Calculated properties

When Si–Ge bond oxidation by aqueous H2O2/HF in the Si(OH)3-GeH3 cluster model of SiGe (3 further explicit waters, etchant at 1 mol/L, its parts already together, multistep oxidation) is calculated with ωB97M-V/SMD//B3LYP-D4 (remark: this method missed its lab check), the ΔG(separated reactants → reactant complex) at 25 °C is 13.3 kJ/mol, the G_rel of the intermediate (adduct, 25 °C, separated reactants as reference) is 69.5 kJ/mol, the ΔG(TS2) vs. separated reactants, Ge–O bond forming, Si–Ge and O–O bonds breaking, 3 H transfers, T = 25 °C is 101.5 kJ/mol and the Gibbs free energy of the product complex relative to the separated reactants at 25 °C is -482.4 kJ/mol.
We ran RPBE//r2SCAN+rVV10 on the reaction HCl(g) → Cl(surface) + 1/2 H2(g) on initially clean, unterminated 4H-SiC(11-20) after adsorbing 7.5 nm⁻² of Cl (1.07 nm² cell) (remark: r2SCAN+rVV10 missed its lab check on metals) and found that its mean energy change of the reaction on going from zero to this coverage is -0.78 eV.
We ran B3LYP-D4/C-PCM on the second transition state in the aqueous cleavage of the Si-N bond of SiF3-NHSi(CH3)3 (a cluster model of SiCN) by OH⁻ (3 further explicit waters, etchant at 1 mol/L, associative path; at this point: H transfer) and found that its Si–N distance to the leaving group is 1.811 Å and its imag. freq. (abs. value) is 356 1/cm.
When a near-interface Si dangling-bond defect in Si2N2O/Si(001) (three Si neighbors) after substitution of Sb for the undercoordinated atom (1.0 Å into the Si from interface 2) is calculated with HISS (remark: one site in one model; shallow levels aren't counted), the thermodynamically stable charge state across the entire band gap of Si is 0.00 e.